crystal & symmetry & system & functional & remark & result \\
\hline
Hf₆Ge₁₁ & P1 & helium in an interstitial position & DFT (r2SCAN) & in a cell of 17 atoms & He binding energy (one added atom) -1.15 eV; change in cell volume induced by one extra helium atom 3.3 Å3 \\
Sc2Al2S2F7 & I4/mmm & interstitial He & DFT (r2SCAN) & - & He binding energy (one added atom) -0.14 eV; change in cell volume induced by one extra helium atom 1.0 Å3; net cell magnetic moment change ΔM for one added He atom 0.00 μ_B \\
Hf₁₀C₉ & P-1 & helium in an interstitial position & DFT (r2SCAN) & - & He binding energy (one added atom) -2.74 eV; change in cell volume induced by one extra helium atom 3.5 Å3; net cell magnetic moment change ΔM for one added He atom 0.00 μ_B \\
Pd₆SiSb & Pmc2₁ & helium in an interstitial position & DFT (r2SCAN) & - & He binding energy (one added atom) -2.39 eV; change in cell volume induced by one extra helium atom 16.6 Å3; net cell magnetic moment change ΔM for one added He atom 0.00 μ_B \\
Nb5Si3 & P63/mcm & interstitial He & DFT (r2SCAN) & - & He binding energy (one added atom) -2.06 eV; change in cell volume induced by one extra helium atom 3.8 Å3; net cell magnetic moment change ΔM for one added He atom 0.00 μ_B \\
Ca2Zr10Bi2N5 & I-4m2 & interstitial He & DFT (r2SCAN) & - & He binding energy (one added atom) -0.87 eV; change in cell volume induced by one extra helium atom 5.2 Å3; net cell magnetic moment change ΔM for one added He atom 0.00 μ_B \\
Hf₂KN₃ & P6₃/mmc & helium in an interstitial position & DFT (r2SCAN) & - & He binding energy (one added atom) -1.11 eV; change in cell volume induced by one extra helium atom 3.0 Å3; net cell magnetic moment change ΔM for one added He atom 0.00 μ_B \\
PdRhCaSi & Cmcm & helium in an interstitial position & DFT (r2SCAN) & - & He binding energy (one added atom) -1.51 eV; change in cell volume induced by one extra helium atom 5.2 Å3; net cell magnetic moment change ΔM for one added He atom 0.00 μ_B \\
ZrHf₂N & Cmmm & helium in an interstitial position & DFT (r2SCAN) & in a cell of 12 atoms & He binding energy (one added atom) -2.76 eV; change in cell volume induced by one extra helium atom 5.2 Å3 \\
EuCa₃Cl₄F₄ & P4mm & helium in an interstitial position & DFT (r2SCAN) & - & He binding energy (one added atom) -1.09 eV; change in cell volume induced by one extra helium atom 12.3 Å3; net cell magnetic moment change ΔM for one added He atom 0.00 μ_B \\
ScZr6N8 & Fm-3m & interstitial He & DFT (r2SCAN) & in a cell of 15 atoms & He binding energy (one added atom) -0.70 eV; change in cell volume induced by one extra helium atom 1.4 Å3 \\
ZnCO₃ & P3₁21 & helium in an interstitial position & DFT (r2SCAN) & - & He binding energy (one added atom) -0.65 eV; change in cell volume induced by one extra helium atom 20.1 Å3; net cell magnetic moment change ΔM for one added He atom 0.00 μ_B \\